formula; symmetry; system; method; remark; result
Al-P co-doped m-HfO2 (P21/c), 9.38 cat% Al and 9.38 cat% P; -; fully relaxed, single Hf26Al3P3O64 SQS; hybrid DFT (HSE06); not checked against measurements; "smallest of the three pseudocubic lattice parameters 5.060 Å; intermediate edge length of the pseudocubic cell 5.184 Å; long-axis lattice parameter of the pseudocubic cell 5.349 Å"
amorphous 3:2:1 indium-gallium-zinc oxide; -; "Zn atom (bonded to 4 O; 2.51 Å from the defect) at an O vacancy with one H 2.8 Å away (charge -1; as H on metal; the missing O was bonded to 4 In; the metals nearest to the vacant site are In at 1.7 Å, In at 2.0 Å, In at 2.2 Å, In at 2.4 Å and Ga at 3.4 Å)"; LAK on r²SCAN geometries; "such values missed their lab check; a learned potential made the glass; it may ionize in a larger cell; metals trap two of the electrons, and in HSE06 such forms are almost never as stable as charge +1"; nuclear quadrupole coupling constant C_Q of ⁶⁷Zn 32.0 MHz
CdSe; #186; Na interstitial at the (0001) I2 stacking fault, charge state +1; HSE06 on r²SCAN geometries (VASP); "not checked against measurements; uncertain by about 0.01 eV from the potential step across the fault"; "minimum segregation energy over sites in the planar fault, for the side of the polar fault on which the defect has the lower energy, negative if bound to the fault 0.274 eV; dopant segregation energy at the most favorable site near the fault, taken from the side of the polar fault with the lower dopant energy, negative values meaning segregation is favored -0.001 eV"
gas-phase ligand-exchange reaction RhF6 + Al(C2H5)3 → Rh(C2H5)F5 + Al(C2H5)2F; -; -; r²SCAN-D4//ωB97X-D3(BJ); "not checked against measurements; a species has a lower, rearranged form; a species is a high-lying quartet, not what would really form"; ΔHr(T = 298 K) -266.9 kJ/mol
Ir_i in amorphous La2O3; -; +1 charge state, average over supercells; PBEsol on r²SCAN geometries; "not checked against measurements; a learned potential made the glass; the glass settles at the lowest site, which raises the barrier"; migration barrier over 10 Å from the lowest-energy site 3.76 eV
O vacancy near the interface of SiO2 on Si0.5Ge0.5(001) strained to Si; -; 5.7 Å into the amorphous SiO2 from interface 1, total charge 0, reaction: Si-Si + H2 → Si-H + H-Si; RPBE + transition-state theory with a kT/h prefactor; "one path at one site in one model; not checked against measurements"; "zero-point-corrected log10 of the reverse reaction rate in s⁻¹ at 125 °C -21.9; zero-point-corrected log10 of the reverse reaction rate in s⁻¹ at 400 °C -7.4"
Co on the Ni site at the (101) twin boundary in MnP-type NiSi; -; 1.98 solutes per nm² of boundary; r²SCAN + Landauer transport; "this method missed its lab check on pure metals' clean boundaries; a lower structure may exist; the solute hardly binds there; the solute's site lies off the boundary plane; may not be converged"; "added area-specific resistance vs. the undoped boundary 0.34 fΩ m²; areal resistance 2.01 fΩ m²; mean electron reflection probability 55.7 %; Landauer–Büttiker conductance per unit area 0.2767 ×10¹⁵ S/m²"
a 4-atom Co cluster on Si(111), with one CH3 on each top Si atom; -; lowest form found, unreacted with the surface; HSE06+D3(BJ)//r²SCAN+rVV10; "the same calculation in r2SCAN+rVV10 missed its lab check; may include a change of the surface itself; an atom lies within the surface; the lowest form lies wholly beneath the top layer; its magnetic state differs between methods; the flat form isn't level"; "binding energy per atom relative to isolated adatoms (positive = bound) 0.27 eV; cohesive energy per atom of the adsorbed cluster, including its bonding to the surface, vs. free atoms (positive = bound) 2.55 eV; fragmentation energy, N → 2 + 2 atoms, both fragments adsorbed 0.96 eV"
lead-doped germanium (Fd-3m) with a substitutional dopant concentration of 3.4×10²⁰ cm⁻³ (0.781 at.%); -; periodically repeated neutral dopants, lattice constants fixed at the undoped r2SCAN values, no SOC, L-point conduction band edge; DFT (r2SCAN); "not checked against measurements; the band edge that is followed isn't the host's outermost in this method"; theoretical undoped host band gap 0.448 eV
adsorbed CH3N(CH)CH on Al/Ru-terminated RuAl(110); -; -; rev-vdW-DF2; -; "Bader charge on the adsorbate (net) -0.45 e; work function change upon adsorption at one adsorbate per 1.01 nm² -1.13 eV; ω_max of the adsorbate (harmonic) 3058 cm^-1"
gaseous FeCpH(CO)2; -; name: dicarbonyl(cyclopentadienyl)hydridoiron; G0W0@ωB97X-D3(BJ)//ωB97X-D3(BJ); not checked against measurements; "ionisation energy of occupied level 7, counted from the highest, degenerate levels grouped 13.7 eV; ionisation energy of occupied level 8, counted from the highest, degenerate levels grouped 14.1 eV; ionisation energy of occupied level 9, counted from the highest, degenerate levels grouped 14.5 eV; ionisation energy of occupied level 10, counted from the highest, degenerate levels grouped 14.7 eV; ionisation energy of occupied level 11, counted from the highest, degenerate levels grouped 15.5 eV; ionisation energy of occupied level 12, counted from the highest, degenerate levels grouped 16.0 eV"
free-standing (111) slab of monoclinic (P21/c) HfO2 with 6 cation layers; -; clean surfaces, 1 substitutional La_Hf and 1 H interstitial in a 49 Å² lateral cell, dopants in the second cation layer; PBEsol on r²SCAN+rVV10 geometries; the same calculation in r2SCAN+rVV10 missed its lab check; energy of segregation from the slab's innermost layers (negative when energetically favourable) -0.913 eV per La